With r2SCAN+rVV10, we obtain for tetragonal KTlCl₄ (I4₁/a) a crystal density of 3.62 g/cm3, an E_compound − E_competing phases of -4 meV/atom and a cohesive energy per atom of 2.84 eV atom⁻¹. Calculations on 1T-TiSe₂ with r²SCAN yield a crystal density of 4.93 g/cm3, an E_compound − E_competing phases of -46 meV/atom, a cohesive energy per atom of 4.54 eV atom⁻¹ and a N(EF) of 0.15 per eV per atom. Experiment gives it a density of 5.26 g/cm³ (hexagonal) and a cohesive energy of 4.49 eV per atom (heats of formation). With r²SCAN, we obtain for MgHfF6 (R-3) a net magnetic moment μ of 0.0 μ_B/atom. With r2SCAN+rVV10, we obtain for the (101) surface of monoclinic K₂TeSe₃ (P2₁/c) an E_surf of 0.2 J/m².